crystal	symmetry	case	theory	result
tantalum diselenide (TaSe2)	Ama2, orthorhombic	-	r2SCAN+rVV10	site magnetic moment (max.) 0.42 Bohr magnetons; saturation magnetisation μ_0M_s 0.00 T; magnitude of the spin polarisation P at the Fermi energy 0.00 %; energy by which FM order is favored over the best competing order -10 meV per magnetic atom
Rb4MgBr6	R-3c	-	r2SCAN+rVV10	net magnetic moment μ 0.00 μB per atom
AgCuZnSiTe4	Pc, monoclinic	-	hybrid DFT (HSE06)	net magnetic moment μ 0.00 μB per atom
BaCu2Si	P6_3/mmc, hexagonal	(11-24) face	DFT (r2SCAN)	surface energy γ 0.87 J/m2